Computed values

At the PET-OMat-S (machine-learned potential) level, MgCdPd3Si (space group R3m) shows an average volume per atom of 16.5 A^3/atom.

At the r²SCAN level, ordered MgAs0.5P3.5 (space group P1) ((001) biaxial strain, ε_∥ = +2%, ε_⊥ = 0) (remark: without LO-TO splitting) shows a maximum zone-center phonon frequency (no LO-TO splitting) of 470 cm^-1.

At the r²SCAN-L level, ordered Cs1.5K0.5S (space group P-4m2) shows a calculated minimum vertical band gap of 2.137 eV.

At the GGA-PBEsol level, Ca6S5 (space group C2/m) shows a modulus of rigidity (Hill average) of 35.60 GPa, a Hill Young's modulus E_H of 86.95 GPa, a VRH Poisson's ratio of 0.221, a v_L (polycrystal) of 6.302 km s⁻¹, a speed of sound (shear waves, polycrystal) of 3.771 km s⁻¹ and a Debye temperature from elastic wave velocities of 429.7 K.

According to r²SCAN+SOC, MnPd2Pb (space group Fm-3m) ((001)-plane biaxial strain: +2.4%) has a net magnetization of 1.12 Bohr magnetons per atom.

At the GGA-PBEsol level, CaO (space group Cmcm) shows a lowest Γ-point phonon frequency excluding acoustic modes (imaginary reported as negative) of 74.98 cm^-1, a mean clamped-ion dielectric constant of 3.692 and an orientationally averaged refractive index in the long-wavelength limit of 1.921. Experiment gives CaO (Fm-3m) an electronic permittivity of 3.4 (from n squared). Experiment gives CaO (lime, Fm-3m) a refractive index of 1.84 (average index).

According to PET-OMat-S (machine-learned potential), NaLiZnSiSe4 (space group Pc) has a lowest Γ-point phonon frequency excluding acoustic modes (imaginary reported as negative) of 36.47 cm^-1.

According to GGA-PBEsol, Ti2HfCN2 (space group Imm2) has a bulk modulus B_0 of 275 GPa.